S substituting for O neighboring the Ga self-interstitial in β-gallium(III) oxide (charge +3, on the Ga site with 4 O at 1.84 to 1.87 Å and the O site with 3 Ga at 1.84 to 1.94 Å, atom: O with 4 Ga at 1.90 to 2.15 Å, 1.9 Å from the defect) was studied in r²SCAN ΔSCF (remark: such values missed their lab check), where its O 1s XPS chemical shift vs. the equivalent site in the defect-free crystal equals 1.83 eV, its O 1s core-level binding energy shift relative to the average over O sites in the perfect crystal equals 1.60 eV, its initial-state term of ΔEB(O 1s) (defective minus perfect crystal, same site) equals 2.04 eV and its core-hole screening component of the oxygen 1s XPS chemical shift vs. the same crystallographic site in the defect-free crystal equals -0.21 eV.

Within TASK, interstitial H near the Al2O3/In-terminated InAs(001) interface (2.1 Å into the InAs from interface 2, the lower cation-terminated (001) face of InAs against Al2O3, bonded to 1 As at charge +1, bonded to 1 In at charge -1) (remark: one site in one model; one charge is only metastable; includes a wider rearrangement of the stack; not converged with the cell's size; a charge may be bound only by the small cell; the same calculation in HSE06 missed its lab check) is found to have a Fermi level position above the InAs VBM where the stable charge state changes between +1 and 0 of 0.98 eV.

Re substituting for Ga in CuAu-type In0.5Ga0.5As (atomically ordered alloy, global-minimum geometry for each charge state q) was studied in HSE06 hybrid DFT (remark: not checked against measurements), where its lowest eigenvalue of the elastic dipole tensor in charge state 0 (positive for lattice expansion) equals -0.9 eV, its intermediate principal elastic dipole component, charge 0 (sign convention: positive = expansive) equals -0.9 eV and its largest principal value of the elastic dipole tensor in charge state 0 (positive for lattice expansion) equals -0.8 eV.

cubic ruthenium monosilicide in Pm-3m (sheared along [001] on the (110) plane with hydrostatic pressure held at 8 GPa, remaining stresses relaxed, stress and strain referenced to the hydrostatically compressed crystal) was studied in r2SCAN meta-GGA (remark: past the first instability in r2SCAN), where its shear force per unit deformed area at 14% shear strain equals 14.9 GPa, its shear force per unit deformed area at 17.5% shear strain equals 17.6 GPa, its shear force per unit deformed area at 21% shear strain equals 19.1 GPa, its shear force per unit deformed area at 24.5% shear strain equals 19.8 GPa, its shear force per unit deformed area at 28% shear strain equals 20.1 GPa and its shear force per unit deformed area at 31.5% shear strain equals 20.0 GPa.

Within PBEsol on r²SCAN geometries, Zn impurity in tetragonal niobium trialuminide in I4/mmm (chemical-potential range limited by precipitation of the pure elements or by vacancies forming spontaneously, without other compounds as competing phases) (remark: the same calculation in r2SCAN missed its lab check) is found to have an equilibrium activation energy Q for diffusion via Al vacancies in the Nb-rich limit, measured from its lowest-energy site of 2.88 eV and an equilibrium activation energy for diffusion by the Al vacancy mechanism, relative to its most stable site (Al-rich limit) of 3.44 eV.

One H2O molecule in non-crystalline Hf2Si2O5N2 (diffusion bottleneck in a single cell, its center 1.18 Å from the closest atom of the guest-free glass, closest contact d(H–O) = 1.79 Å) was studied in transition-state theory on r²SCAN+rVV10 (remark: not checked against measurements; a learned potential made the glass; bonds of the glass change; may hold only below about 10^-5 Pa; for the intact gas, which may also react with the glass; the gas reacts beyond the saddle; uncertain by an order of magnitude or more; a real film may be far more permeable), where its log₁₀[P/(mol m⁻¹ s⁻¹ Pa⁻¹)] (that cell, dilute gas, 25 °C) equals -53.6.

N substituting for O in α-aluminum oxide (overall spin moment 0 μB when the defect charge is +1, 1 μB when it is 0) was studied in HSE06 + one-dimensional multiphonon theory (remark: the spin is unsure; a lower electronic state was found; one vibration describes it poorly; such values missed their lab check badly, and real capture can be far faster), where its direct multiphonon hole capture cross-section at room temperature, charge state 0 equals 5.8e-16 cm², its direct multiphonon hole capture cross-section at 150 K, charge state 0 equals 3.7e-16 cm², its direct multiphonon hole capture cross-section at 450 K, charge state 0 equals 1e-15 cm², its nonradiative hole capture coefficient at room temperature, direct multiphonon emission, for a centre initially in charge state 0 equals 4.6e-09 cm³/s and its Ea(σp) near 300 K, q = 0 before capture equals 0.03 eV.

H diffusion along the coincidence interface of Ru(0001) with TiN(001) (domain-matched at 16:11 surface unit cells, 4.3° twist, TiN carrying strains of 3.1% and -0.2%) was studied in RPBE (remark: the same calculation in r2SCAN missed its lab check; an idealized interface), where its ΔE_sub of H relative to the most stable H state there equals 0.10 eV and its interstitial H energy relative to the most stable H site there equals 0.00 eV.